Within r²SCAN, Ce2Ni2Rh4B (I4/mmm) is found to have a bulk modulus of 180 GPa.
Within the study of a defect (r²SCAN+rVV10, against HSE06's band edges), interstitial H in C6N4 (P21/c) is found to have a defect formation energy for a midgap Fermi level, minimized over the allowed atomic chemical potentials of 0.32 eV.
The (110) surface of Sr2MgTeO6 (C2/m) was studied in r²SCAN (remark: about 2.2 eV more on a face of like energy), where its electron affinity (semilocal DFT) equals 1.01 eV and its semilocal ionisation potential IP = E_vac − EV equals 4.69 eV.
The (110) surface of zinc-blende GaSb (F-43m) was studied in HSE06, as a correction to r²SCAN+rVV10, where its IP_HSE06 equals 4.74 eV and its electron affinity χ of the lowest-energy surface calculated with HSE06 equals 3.63 eV. Experiment gives it an ionisation energy of 4.79 eV (single crystal, (110) face, 1x1 surface) and an electron affinity of 4.06 eV (single crystal, (110) face, photoelectric threshold minus gap).